formula & space group & system & method & remark & result \\
\hline
Mg7In2Ga2 & C2/m & - & PBEsol & - & N(E) within ~0.4 eV of EF 0.358 states/eV per atom \\
LaCo4Al & P-6m2 & - & r2SCAN & - & N(E) within ~0.4 eV of EF 0.901 states/eV per atom; spin polarisation near the Fermi level -51.69 %; largest local magnetic moment (spin contribution) 1.832 μB \\
Nb2TaMo6 & C2/m & - & r2SCAN & - & N(E) within ~0.4 eV of EF 0.512 states/eV per atom \\
TiSi2 & P3212 & Sn substituting for Ti, 1 in 9 & HSE03 & - & N(E) within ~0.4 eV of EF 0.310 states/eV per atom \\
MgCuSb & Pnma & point defect Bi(Sb), 1 of 16 replaced & r²SCAN+D3(BJ)-ATM+SOC & - & N(E) within ~0.4 eV of EF 0.115 states/eV per atom \\
Zr6BiSb & Pm-3 & point defect Cd(Bi), 1 of 4 replaced & HISS & - & N(E) within ~0.4 eV of EF 0.971 states/eV per atom \\
MgRh2Zn3Si2 & P3m1 & point defect Ge(Si) (site 1 of 2), 1 of 8 replaced & r2SCAN & - & N(E) within ~0.4 eV of EF 0.195 states/eV per atom \\
Zr5Te4 & I4/m & point defect Hf(Zr) (7-fold site), 1 of 15 replaced & BEEF-vdW & - & N(E) within ~0.4 eV of EF 0.682 states/eV per atom \\
Nb3CN2 & P2_1 & - & HSE06 & - & N(E) within ~0.4 eV of EF 0.276 states/eV per atom \\
Cu3AlS4 & I-42m & - & PBEsol & - & N(E) within ~0.4 eV of EF 0.586 states/eV per atom \\
Ge15C & P1 & neutral point defect V(Ge) (site 3 of 15), 32-atom host supercell & PBEsol & - & N(E) within ~0.4 eV of EF 0.218 states/eV per atom \\
Ni12AlAgCu2 & P-1 & - & N12 & - & N(E) within ~0.4 eV of EF 1.327 states/eV per atom; spin polarisation near the Fermi level -33.60 %; largest local magnetic moment (spin contribution) 0.397 μB \\
Hf2PbC & P6_3/mmc & point defect N(C), 1 of 8 replaced & r²SCAN+SOC & - & N(E) within ~0.4 eV of EF 0.371 states/eV per atom \\
Pd6Ag5Sn & P2/m & neutral Ag-on-Pd antisite (next to 6 Ag, 4 Pd and 2 Sn), 24-atom cell & HSE06 & - & N(E) within ~0.4 eV of EF 0.210 states/eV per atom \\
CrGeO4 & I4_1md & - & r2SCAN & - & N(E) within ~0.4 eV of EF 0.159 states/eV per atom; spin polarisation near the Fermi level 99.05 %; largest local magnetic moment (spin contribution) 1.899 μB \\
CoPt3Cu3Ni & C2 & - & PBEsol & doubtful: it relaxed to a cell whose proportions differ from the given one's by over 8% & N(E) within ~0.4 eV of EF 1.015 states/eV per atom; spin polarisation near the Fermi level -47.09 %; largest local magnetic moment (spin contribution) 1.836 μB; energy of mixing ΔE_mix (reference states: CoPt3Ni4 and CoPt3Cu4, both in space group Imm2) -1.670 meV per atom \\
TiNiCu4Al2 & Pmmm & neutral point defect Ni(Al) (next to 2 Al, 8 Cu and 2 Ti), 32-atom host supercell & r²SCAN+rVV10 & - & N(E) within ~0.4 eV of EF 0.576 states/eV per atom \\
TaNb2SiC4 & P3m1 & point defect B(C) (next to 3 Nb and 1 Si), 1 of 16 replaced & HSE06 & - & N(E) within ~0.4 eV of EF 0.302 states/eV per atom \\
MgYGe & I4/mmm & - & PBEsol & - & N(E) within ~0.4 eV of EF 0.357 states/eV per atom \\
La2CuO4 & Cmce & point defect Cl(O) (6-fold site), 1 of 16 replaced & r²SCAN+D3(BJ) & - & N(E) within ~0.4 eV of EF 0.126 states/eV per atom \\
MnAl & Pm-3m & point defect Zr(Mn), 1 of 16 replaced & PBEsol & - & N(E) within ~0.4 eV of EF 0.909 states/eV per atom; spin polarisation near the Fermi level -65.13 %; largest local magnetic moment (spin contribution) 2.442 μB \\
MgZr3Pt2PdAl2 & Cm & neutral point defect Al(Pt), 27-atom host supercell & TM & - & N(E) within ~0.4 eV of EF 0.521 states/eV per atom \\
Au9AgIn2 & P4/mmm & point defect Ni(Au) (site 2 of 4), 1 of 18 replaced & r2SCAN & - & N(E) within ~0.4 eV of EF 0.326 states/eV per atom \\
MgCoNi2C & P4/mmm & - & HSE06 & - & N(E) within ~0.4 eV of EF 0.348 states/eV per atom \\
Sr2Mg2SiGe & P4mm & - & PBEsol & - & N(E) within ~0.4 eV of EF 0.168 states/eV per atom \\
TiFe4In & F-43m & neutral point defect Ti(In), 24-atom host supercell & PBEsol & doubtful & N(E) within ~0.4 eV of EF 0.872 states/eV per atom; spin polarisation near the Fermi level -6.09 %; total magnetic moment per cell 23.33 μB; largest local magnetic moment (spin contribution) 1.708 μB \\
CuMn2Sn2 & Pmma & Al substituting for Sn (6-fold site), 25% Al & LDA & - & N(E) within ~0.4 eV of EF 0.812 states/eV per atom; spin polarisation near the Fermi level -13.69 %; total magnetic moment per cell 8.922 μB; largest local magnetic moment (spin contribution) 2.482 μB \\
RuCo2Ni3Al6 & I4mm & neutral Al vacancy (site 3 of 3), 24-atom cell & HSE12s & - & N(E) within ~0.4 eV of EF 0.248 states/eV per atom; spin polarisation near the Fermi level -0.82 %; total magnetic moment per cell 6.777 μB; largest local magnetic moment (spin contribution) 1.720 μB \\
TaPd5 & P2/m & - & r2SCAN & - & N(E) within ~0.4 eV of EF 0.488 states/eV per atom \\
CaTcF6 & Fm-3m & neutral point defect V(Ca), 32-atom host supercell & mBEEF & doubtful: the average over energy may be far from the value at the Fermi level itself, and can even change the other way & N(E) within ~0.4 eV of EF 0.984 states/eV per atom \\
fluorite-type PtAl2 & - & point defect Cd(Pt), 1 of 16 replaced & r2SCAN & - & N(E) within ~0.4 eV of EF 0.353 states/eV per atom \\
TiTa5C3 & R3 & point defect Mo(Ta) (site 2 of 3), 1 of 20 replaced & HSE06 & - & N(E) within ~0.4 eV of EF 0.245 states/eV per atom \\